r²SCAN+rVV10 run on initially bare CoSi2(111), ending in a Si-Co-Si trilayer, after adsorbing 8.2 I per nm², 1.10 nm² cell (remark: from a provisional projection) finished: ICOHP_avg,before of retained Si–Co back bonds for surface Si that ends up bonded to 1 added I = -2.43 eV, mean ICOHP of the intact Si–Co back bonds after modification, for surface Si bonded to 1 added I = -2.37 eV